DFT results

Within r²SCAN molecular dynamics, one impact of a neutral 25 eV Ar atom on fluorinated m-HfO2(-111) slab with F coverage of 18.3 nm⁻² (incident at 30° from the normal, on a line that passes 1.72 Å from F 1.0 Å above the top and 1.09 Å from Hf 0.5 Å below the top, slab at 0 K, depths below the host's highest atom, negative above it) (remark: one trajectory, not a mean) is found to have a PE gain (t = 34.3 fs) of 9.79 eV, a PE gain (t = 40.3 fs) of 10.53 eV, a PE gain (t = 63.5 fs) of 11.60 eV, a PE gain (t = 95.8 fs) of 13.40 eV, a PE gain (t = 149.5 fs) of 11.53 eV and a PE gain (t = 185.5 fs) of 9.42 eV.